At the r2SCAN+U+rVV10 level, FeH2C8O8F12 (P-1, No. 2) shows an electron effective mass m_n* (density of states) of 15 m0, a CB effective density of states at room temperature of 1.4e+21 cm⁻³, an energy of the next same-spin conduction band above the lowest conduction band of 0.00 eV, an absolute energy difference between the majority- and minority-spin conduction band edges of 0.01 eV, a valence-band density-of-states effective mass of 11 m0 and a VB effective density of states at room temperature of 9.3e+20 cm⁻³.
At the DFT (r2SCAN) level, KSn (I41/acd, No. 142) shows an electron effective mass m_n* (density of states) of 1.5 m0, a CB effective density of states at room temperature of 4.4e+19 cm⁻³, an energy difference between the first and second conduction bands of 0.00 eV, a hole eff. mass of 0.63 m0, a valence-band density-of-states effective mass of 0.52 m0 and a VB effective density of states at room temperature of 9.5e+18 cm⁻³.
At the DFT (r2SCAN) level, Tl3Sc2VS6 (C2/m) shows an electron effective mass m_n* (density of states) of 1.1 m0, a CB effective density of states at room temperature of 2.8e+19 cm⁻³, an energy of the next same-spin conduction band above the lowest conduction band of 0.80 eV, an absolute energy difference between the majority- and minority-spin conduction band edges of 0.65 eV, a hole eff. mass of 0.42 m0 and a valence-band density-of-states effective mass of 0.46 m0.
According to DFT (r2SCAN), GeB4O7 (Pmn21, No. 31) has an electron effective mass m_n* (density of states) of 0.90 m0, a CB effective density of states at room temperature of 2.1e+19 cm⁻³, an energy difference between the first and second conduction bands of 0.54 eV, a hole eff. mass of 2.1 m0, a valence-band density-of-states effective mass of 2.0 m0 and a VB effective density of states at room temperature of 7e+19 cm⁻³.
At the DFT (r2SCAN) level, ZnAl4As4Se (R3m) shows an electron effective mass m_n* (density of states) of 0.86 m0, a CB effective density of states at room temperature of 2e+19 cm⁻³, an energy difference between the first and second conduction bands of 0.49 eV, a hole eff. mass of 0.87 m0, a valence-band density-of-states effective mass of 1.8 m0 and a VB effective density of states at room temperature of 6.1e+19 cm⁻³.
According to r2SCAN+rVV10, MgBi (P212121) has an electron effective mass m_n* (density of states) of 0.13 m0, a CB effective density of states at room temperature of 1.2e+18 cm⁻³, an energy difference between the first and second conduction bands of 0.21 eV, a hole eff. mass of 0.41 m0, a valence-band density-of-states effective mass of 1.5 m0 and a VB effective density of states at room temperature of 4.6e+19 cm⁻³.
At the r2SCAN+U level, Sr2Mn(CO3)F5 (P21/c, No. 14) shows an electron effective mass m_n* (density of states) of 7.0 m0, a CB effective density of states at room temperature of 4.7e+20 cm⁻³, an energy of the next same-spin conduction band above the lowest conduction band of 0.00 eV, an absolute energy difference between the majority- and minority-spin conduction band edges of 2.13 eV, a hole eff. mass of 6.4 m0 and a valence-band density-of-states effective mass of 3.6 m0.
According to r2SCAN+rVV10, RbLiAg2Cl4 (I222, No. 23) has an electron effective mass m_n* (density of states) of 0.51 m0, a CB effective density of states at room temperature of 9.3e+18 cm⁻³, an energy difference between the first and second conduction bands of 2.36 eV, a hole eff. mass of 0.93 m0, a valence-band density-of-states effective mass of 0.95 m0 and a VB effective density of states at room temperature of 2.3e+19 cm⁻³.
At the DFT (r2SCAN) level, BaMgMo2O8 (P-3m1, No. 164) shows an electron effective mass m_n* (density of states) of 15 m0, a CB effective density of states at room temperature of 1.4e+21 cm⁻³, an energy difference between the first and second conduction bands of 0.00 eV, a hole eff. mass of 3.5 m0, a valence-band density-of-states effective mass of 5.3 m0 and a VB effective density of states at room temperature of 3e+20 cm⁻³.
According to r2SCAN+rVV10, PrOI (praseodymium oxyiodide) (P4/nmm, No. 129) has an electron effective mass m_n* (density of states) of 4.3 m0, a CB effective density of states at room temperature of 2.2e+20 cm⁻³, an energy difference between the first and second conduction bands of 0.00 eV, a hole eff. mass of 1.1 m0, a valence-band density-of-states effective mass of 3.9 m0 and a VB effective density of states at room temperature of 1.9e+20 cm⁻³.
According to DFT (r2SCAN), Rb3Hg2Cl2F5 (I4/mmm) has an electron effective mass m_n* (density of states) of 0.50 m0, a CB effective density of states at room temperature of 8.8e+18 cm⁻³, an energy difference between the first and second conduction bands of 1.37 eV, a hole eff. mass of 2.7 m0, a valence-band density-of-states effective mass of 5.3 m0 and a VB effective density of states at room temperature of 3e+20 cm⁻³.
According to DFT (r2SCAN), La3MnGaS7 (P63, No. 173) has an electron effective mass m_n* (density of states) of 7.6 m0, a CB effective density of states at room temperature of 5.2e+20 cm⁻³, an energy of the next same-spin conduction band above the lowest conduction band of 0.00 eV, a hole eff. mass of 4.6 m0, a valence-band density-of-states effective mass of 6.7 m0 and a VB effective density of states at room temperature of 4.3e+20 cm⁻³.
According to r2SCAN+rVV10, CaSn3Te4 (I4/mmm, No. 139) has an electron effective mass m_n* (density of states) of 0.45 m0, a CB effective density of states at room temperature of 7.5e+18 cm⁻³, an energy difference between the first and second conduction bands of 0.00 eV, a hole eff. mass of 0.045 m0, a valence-band density-of-states effective mass of 0.064 m0 and a VB effective density of states at room temperature of 4e+17 cm⁻³.
At the r2SCAN+rVV10 level, KGdTe4 (P4/nbm) shows an electron effective mass m_n* (density of states) of 2.6 m0, a CB effective density of states at room temperature of 1e+20 cm⁻³, an energy of the next same-spin conduction band above the lowest conduction band of 0.00 eV, a hole eff. mass of 0.46 m0, a valence-band density-of-states effective mass of 0.93 m0 and a VB effective density of states at room temperature of 2.3e+19 cm⁻³.
According to DFT (r2SCAN), K3IrO4 (I4/mmm, No. 139) has an electron effective mass m_n* (density of states) of 1.0 m0, a CB effective density of states at room temperature of 2.7e+19 cm⁻³, an energy of the next same-spin conduction band above the lowest conduction band of 4.39 eV, an absolute energy difference between the majority- and minority-spin conduction band edges of 0.44 eV, a hole eff. mass of 7.5 m0 and a valence-band density-of-states effective mass of 7.6 m0.
According to DFT (r2SCAN), Li3Ce2NpSe6 (C2/m, No. 12) has an electron effective mass m_n* (density of states) of 1.6 m0, a CB effective density of states at room temperature of 4.9e+19 cm⁻³, an energy of the next same-spin conduction band above the lowest conduction band of 0.00 eV, a valence-band density-of-states effective mass of 25 m0, a VB effective density of states at room temperature of 3.2e+21 cm⁻³ and a ΔE to next VB (same spin) of 0.02 eV.